First-principles data

- monoclinic ZrO2 (space group P21/c), interstitial C, charge +3, spin 1/2, about C1 symmetry, nucleus: Zr with 7 O at 2.02 to 2.37 Å, 4.56 Å from the atom with the most spin: DD-PBE0 on HSE06 geometries (remark: this charge is never the stable one; the isotropic part lacks core polarization) ⁹¹Zr anisotropic hyperfine coupling constant b (A∥ = a + 2b) -0.96 MHz